Simulation summary

## As4 Pd1 S2 Se6 Tl2 (#12), (100) surface plane
r²SCAN+rVV10 results
remark: perhaps lowered by a distortion
surface formation energy: 0.2 J/m^2

## PdF2-type CoF2, temperature: 300
Boltzmann equation in r²SCAN results
average frequency-normalised phonon broadening at room temperature at the r2SCAN level: 3.2 %
wave-like tunneling fraction of the lattice thermal conductivity at room temperature calculated with r2SCAN: 10 %

## monoclinic wolframite-type CuWO4 (P2/c)
r²SCAN+U results
heat of formation: -1.7 eV atom⁻¹
experiment: CuWO4 (P-1): formation enthalpy -1105 kJ/mol (298 K)

## O2 W1 (#187)
HSE06 hybrid DFT results
calculated bandgap energy: 1.7 eV

## Ga2 Ge1 Mo1 Ta8 (#66)
r2SCAN meta-GGA results
heat of formation: -0.2 eV atom⁻¹

## Mo2NH2 (Fdd2)
r2SCAN meta-GGA results
volumetric mass density: 8.39 g/cm3
formation energy with respect to competing phases: 305 meV atom⁻¹
cohesive energy per atom: 4.12 eV atom⁻¹
electronic DOS g(E_F): 0.38 per eV per atom

## La5Pd4S (Immm)
DFT (PBEsol) results
magnetic moment per atom: 0.0 Bohr magnetons per atom

## Mn1 O5 Zn4 (#82)
r²SCAN+U results
modulus of rigidity: 37 GPa
modulus of elasticity: 102 GPa

## shcherbinaite (V2O5)
r²SCAN+U+rVV10 results
compression modulus: 79 GPa
experiment: bulk modulus 50 GPa

## CsTl3Br4 (Pm-3m), temperature: 600, bands: hse06, doping: 21
Boltzmann transport with scattering in proportion to the density of states (r²SCAN's bands fitted to HSE06's, with spin-orbit coupling) results
Seebeck coefficient α with DOS-proportional scattering at a p-type doping level of 10²¹ cm⁻³ and 600 K: 12 μV/K

## O29 Sc6 Si10 (#5)
r2SCAN meta-GGA results
V/N: 11 A^3/atom

## Hg1 Te2 Zn1 (#122), temperature: 300
HSE06 hybrid DFT results
phonon thermal conductivity along c at room temperature from Boltzmann transport calculations with the HSE06 hybrid functional: 1.69 W/mK

## Ni1 Rh1 Y2 (#225), (331) surface plane, no spin
DFT (PBEsol) results
work function: 3.2 eV

## Li2 Pb1 Si1 Te4 (#121), (110) surface plane
r²SCAN+rVV10 results
remark: may be polar
surface formation energy: 0.6 J/m^2

## LiCaMgAlS4 (Pc)
DFT (PBEsol) results
modulus of rigidity: 23 GPa
modulus of elasticity: 57 GPa

## Au1 Pd2 Ra2 (#64)
DFT (PBEsol) results
compression modulus: 54 GPa

## Al1 N3 Si1 Zn1 (#4)
HSE06 hybrid DFT results
heat of formation: -1.1 eV atom⁻¹

## O'3-NaNiO2
the RPA on the spins' coupling (on r²SCAN+U's orbitals) results
RPA ferromagnetic stabilization energy: -6 meV per magnetic atom

## wurtzite LaN, (0001) surface plane
r2SCAN meta-GGA results
remark: may be polar
surface formation energy: 0.9 J/m^2

## α-HgS (P3121), temperature: 600, bands: hse06, carriers: electrons, doping: 19
perturbation theory (r²SCAN) results
ion-clamped dielectric constant passed to AMSET: 6.8

## Hg1 Mg1 P4 Si2 (#82), carriers: both
a model fitted to full electron-phonon transport (PBEsol, on bands fitted to HSE06's, with spin-orbit coupling) results
maximum n-type power factor (direction-averaged, from a model fitted to full matrix elements): 17 μW/(cm K²)

## Mg1 Ni1 O3 (#148)
r²SCAN+rVV10 results
V/N: 9 A^3/atom

## Pt3Ga7 (Im-3m), (211) surface
r2SCAN meta-GGA results
surface formation energy: 1.1 J/m^2

## Cd3 Se4 Zn1 (#215)
HSEsol results
calculated bandgap energy: 1.6 eV